At the r2SCAN+rVV10 level, V$_{S}^{0}$ in InSbS$_{4}$ in P2/m, no. 10 shows a change in net spin moment caused by a single vacancy of 0.00 Bohr magnetons.

According to r2SCAN+rVV10, Rb$_{13}$Ag$_{2}$P$_{5}$ in Cmcm, no. 63 has a volume of 37 Å3/atom.

According to HSE06 hybrid DFT, V$_{5}$S$_{6}$ in P$\bar{3}$1c, no. 163 has a calculated minimum direct energy gap of 0.77 eV.

According to r2SCAN meta-GGA, AgCd$_{3}$Te$_{4}$(103) surface in I$\bar{4}$2m, no. 121 (slab: large) has a hydrogen adsorption energy calculated with the r²SCAN functional of 0.09 eV, an OOH adsorption energy (r2SCAN) of 4.09 eV and an atomic hydrogen adsorption energy minus OOH adsorption energy from the r²SCAN meta-GGA of -4.00 eV.

According to the study of adsorption in HSE06+D4 (starting from r2SCAN's structures), NaNbN$_{2}$(101) surface in I$\bar{4}$2d, no. 122 has a H adsorption energy (HSE06+D4) of -2.24 eV.

According to r2SCAN meta-GGA, Zr4Pb3C3 in R-3m has an E$_{f}$ of -0.7 eV per atom.

At the r2SCANh level, LiSiSe$_{2}$ in P$\bar{1}$, no. 2 shows a calculated minimum direct energy gap of 2.69 eV, a calculated band-gap energy (incl. SOC) of 2.63 eV, a density of 3.53 g/cm³ and an E$_{compound}$ − E$_{competing}$ phases of -3 meV atom⁻¹.

According to r2SCAN meta-GGA, ScNb$_{3}$O$_{6}$ in R$\bar{3}$, no. 148 has a bulk modulus of 149 GPa.

At the r2SCAN meta-GGA level, ZnGa$_{2}$AlGeN$_{5}$ in P1, no. 1 shows a shear modulus of 110 GPa and a modulus of elasticity of 278 GPa.

At the r2SCAN meta-GGA level, Pt$_{4}$Ag$_{3}$Au$_{5}$ in P$\bar{3}$m1, no. 164 shows a calculated band gap E$_{g}$ of 0.0 eV.

According to r2SCAN meta-GGA, Ni$_{2}$Pt(001) surface in Amm2, no. 38 (slab: large) has a H$_{2}$O adsorption energy (r2SCAN) of -0.40 eV.

According to r2SCAN meta-GGA, Tl$_{2}$WO$_{4}$ in Pnma, no. 62 has an E$_{f}$ of -1.8 eV per atom. As measured, Tl2WO4 (phase not stated) has a formation enthalpy of -1159 kJ/mol (298 K).

According to MS2, tetragonal WSi$_{2}$ has a density of 9.96 g/cm³ and a Fermi-level density of states of 0.07 per eV per atom. As measured, WSi2 (I4/mmm) has a density of 9870 kg/m³ (C11b).

According to r2SCAN meta-GGA, Ni$_{3}$PdPt$_{6}$B(001) surface in Cmcm, no. 63 (slab: large) has a H$_{2}$O adsorption energy (r2SCAN) of -0.46 eV, a NH$_{3}$ adsorption energy (r2SCAN) of -1.01 eV and a r²SCAN relative adsorption energy ΔΔE_ads(H$_{2}$O − NH$_{3}$) of 0.55 eV.

At the the study of doping limits (r2SCAN+rVV10, against HSE06's band edges) level, In$_{2}$GaTe$_{3}$ in P$\bar{3}$m1, no. 164 shows a lowest Fermi level attainable by p-type doping, referenced to the VBM of -0.91 eV and an n-type pinning energy below the CBM of -0.48 eV.

At the r2SCAN meta-GGA level, the (01-18) surface of Ni2Cu2Zn3Sn in R-3m (remark: on (01−18), next to Ni and Zn) shows an E$_{ads}$(dissociated H$_{2}$, adjacent fragments, r2SCAN) of -0.21 eV.

According to r2SCAN meta-GGA, B4BiO12Sc2Y in P-1 has a density of 4.63 g/cm³, an E$_{compound}$ − E$_{competing}$ phases of 6 meV atom⁻¹ and a cohesive energy of 6.64 eV per atom.

According to r2SCAN+rVV10, Al2Te5 in C2/c has a density of 4.79 g/cm³, an E$_{compound}$ − E$_{competing}$ phases of 17 meV atom⁻¹ and a cohesive energy of 3.23 eV per atom.

According to r2SCAN meta-GGA, VRu$_{3}$(001) surface in P2$_{1}$/m, no. 11 has a work function of 4.7 eV.

At the r2SCAN meta-GGA level, TaO$_{2}$F in P4/mbm, no. 127 shows a volume of 15 Å3/atom.

At the r2SCAN meta-GGA level, NiHg$_{3}$ in P$\bar{3}$m1, no. 164 shows a bulk modulus of 59 GPa.

According to r2SCAN+U, PbMnO$_{3}$ in P6$_{3}$mc, no. 186 has a maximum atomic magnetic moment μ$_{max}$ of 2.55 Bohr magnetons, a magnetic polarization J of 0.00 T and an E(lowest non-FM order) − E(FM) of -80.8 meV per magnetic atom.

According to r2SCAN+rVV10, SrN in C2/m, no. 12 has a Wulff shape elongation of 1.02, a flatness of the equilibrium crystal habit of 1.12, a proportion of the equilibrium particle surface occupied by the dominant facet type of 56 %, a Wulff-shape surface energy Σγ_hkl A$_{hkl}$/ΣA_hkl of 0.66 J/m2, a 5 nm particle formation energy of -0.617 eV per atom and an equilibrium morphology sphericity of 0.86.

According to r2SCAN meta-GGA, BiTa3Sb12O32 in P1 has a density of 7.00 g/cm³ and a cohesive energy of 4.83 eV per atom.

According to a learned potential, on a structure that the potential relaxed and DFT didn't, OsC2O2I2 in Pbca has a volume of the MLFF-optimized structure without DFT optimization of 23.52 Å3/atom, a MLIP formation energy (MLIP-relaxed structure, no DFT relaxation) of -0.605 eV per atom and an energy relative to competing phases from a machine-learning potential, on a geometry optimized with the potential but not with DFT of 28 meV atom⁻¹.

According to RPA, on RPBE's structures, Li$_{2}$PdAl(112) surface in P4$_{2}$/mmc, no. 131 has a CO adsorption energy E$_{ads}$ calculated within the random-phase approximation (RPA) of -0.57 eV.

At the r2SCAN+rVV10 level, CrNb$_{4}$V$_{2}$SiO$_{20}$ in Pm, no. 6 shows an E$_{f}$ of -2.6 eV per atom.

According to RPBE against the same mixture relaxed again, SnSO$_{4}$ in Pnma, no. 62 (compare: mixture) has a RPBE energy relative to the mixture of competing phases of -62 meV atom⁻¹.

According to r2SCAN meta-GGA, the (111) surface of PtCu6Ga in Fm-3m (remark: on the PtCu3 side of (111), next to Cu and Pt) has an E$_{ads}$(dissociated H$_{2}$, adjacent fragments, r2SCAN) of -0.45 eV.

At the r2SCAN meta-GGA level, SrY$_{11}$Zn$_{2}$S$_{10}$ in P2$_{1}$/m, no. 11 shows a surface energy of the most stable facet and termination of 0.71 J/m2 and a Φ (lowest-energy face, lowest-energy termination) of 2.68 eV.

At the r2SCAN meta-GGA level, TiFe$_{40}$Zn$_{7}$ in P$\bar{4}$2m, no. 111 shows a bulk modulus of 163 GPa.

At the r2SCAN meta-GGA level, Te2O5 in P21 shows an E$_{f}$ of -1.0 eV per atom.